Computed values

- NbWGeSi3 (space group Cm): GGA-PBEsol E_form -0.4 eV/atom
- B8N7P (space group Fmm2): PET-OMat-S (machine-learned potential) (remark: doubtful: it includes the strain energy of another functional's geometry) E_form -0.9 eV/atom
- Hf4S5Se3 (space group Cm): GGA-PBE E_form -1.6 eV/atom
- Al6P5As (space group P3m1): GGA-PBE E_form -0.6 eV/atom
- TlSe (space group I4/mcm): PW91 (remark: doubtful: it includes the strain energy of another functional's geometry) E_form -0.2 eV/atom; vs experimental value: TlSe (α, I4/mcm): formation enthalpy = -61 kJ/mol (298.15 K, electrochemical cell)
- ErSbO4 (space group I-4m2): GGA-PBEsol E_form -2.3 eV/atom
- La2Y3LuO9 (space group Cm): r²SCAN (remark: doubtful: it includes the strain energy of another functional's geometry) E_form -3.8 eV/atom
- ZrMoTe8 (space group P422): PET-OMat-S (machine-learned potential) E_form -0.4 eV/atom
- Zn5Se2Te3 (space group Cm): MACE-MPA-0+D3(BJ) (machine-learned potential) E_form -0.5 eV/atom
- LiScS2 (space group P-6m2): GGA-PBEsol E_form -1.6 eV/atom
- B5NP2As2 (space group R3m): PET-MAD-S 1.6 (machine-learned potential) E_form -0.1 eV/atom
- Nb4SeTe7 (space group Pm): optB88-vdW (remark: doubtful: it includes the strain energy of another functional's geometry) E_form -0.5 eV/atom
- BP (space group P-6m2): rev-vdW-DF2 E_form 0.0 eV/atom; vs experimental value: BP (cubic, F-43m): formation enthalpy = -115.5 kJ/mol, or -0.5985 eV/atom (298 K)
- In3Ag5O4 (space group Cmmm): GGA-PBEsol (remark: doubtful: it includes the strain energy of another functional's geometry) E_form -0.5 eV/atom
- AgLi (space group P4/mmm): RPBE E_form -0.2 eV/atom
- LiBe2Ge2 (space group P4/nmm): r²SCAN E_form 0.0 eV/atom
- RePt3SSe7 (space group P3m1): SCAN (remark: doubtful: it includes the strain energy of another functional's geometry) E_form -0.4 eV/atom
- Ta2WC3 (space group P-3m1): WC (remark: doubtful: it includes the strain energy of another functional's geometry) E_form -0.4 eV/atom
- In4PAs2Sb (space group Pm): GGA-PBEsol E_form -0.1 eV/atom
- VMoN2 (space group P-3m1), P-3m1 ordering, 12% unlike pairs: GGA-PBEsol E_form -1.0 eV/atom
- BaCaVO4 (space group I4mm): LDA E_form -3.1 eV/atom
- Li2PdH2 (space group I4/mmm): GGA-PBEsol E_form -0.5 eV/atom
- FeCo2Ni (space group P4/mmm): LDA (remark: doubtful: it includes the strain energy of another functional's geometry) E_form 0.0 eV/atom
- AlB2N3 (space group R32): LDA (remark: doubtful: it includes the strain energy of another functional's geometry) E_form -1.0 eV/atom